| crystal | space group | case | functional | remark | result |
|---|---|---|---|---|---|
| CdInPSe | R3m | (11$\bar{2}$0) surface plane, film thickness 6.3 Å | hybrid DFT (HSE06) | - | calculated minimum direct band gap 1.962 eV |
| beta-diniobium carbide | P$\bar{3}$1m | La dopant on a Nb site, 1 in every 18 substituted | rev-vdW-DF2 | - | DOS near E$_{F}$ (about ±0.4 eV) 0.581 states/eV per atom |
| Sc$_{4}$BiSe$_{2}$ | P2$_{1}$/m | neutral Bi vacancy, 28-atom simulation cell | r2SCAN+SOC | - | DOS near E$_{F}$ (about ±0.4 eV) 0.715 states/eV per atom |
| ordered GaP$_{0.2}$As$_{0.4}$Sb$_{0.4}$ | P1 | neutral Li interstitial, 30-atom cell, μ$_{i}$ = μ$_{i}$(pure element) | MACE-MPA-0 (machine-learned potential) | - | formation enthalpy -0.42 eV |
| TiPtAu | - | (001) thin film, ~8 Å thick, indexed on the ordered crystal's axes, outermost Au replaced by Cu | DFT-PBEsol | - | calculated bandgap energy 0.00 eV |
| Pt$_{5}$Ge | C2/m | - | DFT (r2SCAN) | - | cell volume per atom 15.3 Å³/atom |
| Hf$_{3}$Ti$_{2}$Ge$_{3}$ | P6$_{3}$/mcm | Pb dopant on a Ge site, 1 in every 12 substituted | DFT-PBEsol | - | substitution energy 2.16 eV |
| Pb$_{5}$Sn$_{2}$Se$_{7}$ | Immm | neutral Sn-on-Se antisite defect (site 4 of 4), 28-atom simulation cell | DFT (LDA) | doubtful | net spin magnetic moment per cell 0.000 μB; highest spin moment of any atom 0.000 μB |